Calculations on bis(acetylacetonato)dioxomolybdenum adsorbed on bare TiN(100) (1.78 nm² cell) with r2SCAN+rVV10 (remark: crowded by its periodic images; the adsorbed molecule has a nearly broken bond) yield a shortest distance from the molecule's O to the surface's Ti of 1.82 Å, a shortest distance from the molecule's Mo to the surface's N of 2.14 Å, an elongation of the molecule's most stretched Mo-O bond on adsorption of 144 % and a net Bader charge of the adsorbed molecule of -1.85 e.